r²SCAN predicts that Si39C41 (P-42m, No. 111) has a shear modulus of 205 GPa and a Young's modulus of 475 GPa.
r²SCAN gives CePt3 (Pm-3m, No. 221) a shear modulus of 69 GPa and a Young's modulus of 185 GPa.
r²SCAN predicts that CaTi2O5 (Cmcm) has a shear modulus of 53.2 GPa and a Young's modulus of 143 GPa.
r²SCAN gives lead hafnate (Pnma, No. 62) a shear modulus of 77 GPa and a Young's modulus of 200 GPa.
r²SCAN predicts that AgGaAl2P2S2 (Pmc21, No. 26) has a shear modulus of 30 GPa and a Young's modulus of 80 GPa.
r²SCAN predicts that LiCu5Mg3Zn4Al4Se16 (P1, No. 1) has a shear modulus of 25 GPa and a Young's modulus of 66 GPa.
r2SCAN+rVV10 gives GdAs31Te16Se32 (Cm, No. 8) a shear modulus of 18 GPa and a Young's modulus of 45 GPa.
r²SCAN predicts that RbGa3O5 (Pbcm, No. 57) has a shear modulus of 72 GPa and a Young's modulus of 185 GPa.
r²SCAN predicts that Y3Ge4 (Cmcm, No. 63) has a shear modulus of 54 GPa and a Young's modulus of 133 GPa.
r²SCAN gives tin ditelluride (P-3m1, No. 164) a shear modulus of 11 GPa and a Young's modulus of 27 GPa.
r2SCAN+rVV10 gives Sc2Ge3Br12 (P-3, No. 147) a shear modulus of 9 GPa and a Young's modulus of 23 GPa.
r²SCAN predicts that Pd9Be7Al2 (Cmmm) has a shear modulus of 57 GPa and a Young's modulus of 156 GPa.
r²SCAN predicts that Hf2TaWC4 (P63/mmc) has a shear modulus of 214 GPa and a Young's modulus of 520 GPa.
r²SCAN gives Mn3Fe9Si4 (Amm2) a shear modulus of 86 GPa and a Young's modulus of 212 GPa.
r2SCAN+rVV10 gives Cu2Si2S5 (Cmc21, No. 36) a shear modulus of 33 GPa and a Young's modulus of 84 GPa.
r²SCAN predicts that Li2S2O7 (Pnma, No. 62) has a shear modulus of 22 GPa and a Young's modulus of 55 GPa.
r2SCAN+rVV10 gives Pt2Cu (P-3m1, No. 164) a shear modulus of 80 GPa and a Young's modulus of 217 GPa.
r²SCAN gives SrCa2Ru4Si4 (I4mm, No. 107) a shear modulus of 46 GPa and a Young's modulus of 111 GPa.
r2SCAN+rVV10 predicts that barium telluride (P63/mmc, No. 194) has a shear modulus of 17 GPa and a Young's modulus of 44 GPa.
r²SCAN gives Sc7Pd40BeSn8 (I4/mmm) a shear modulus of 52 GPa and a Young's modulus of 139 GPa.
r2SCAN+rVV10 gives ThSn2O4 (I4/mmm) a shear modulus of 46 GPa and a Young's modulus of 112 GPa.
r2SCAN+rVV10 gives LaBiGeO6 (P312) a shear modulus of 56 GPa and a Young's modulus of 148 GPa.
r²SCAN gives PaB2C (R-3m) a shear modulus of 136 GPa and a Young's modulus of 335 GPa.
r²SCAN predicts that rhombohedral calcium uranate has a shear modulus of 67 GPa and a Young's modulus of 175 GPa.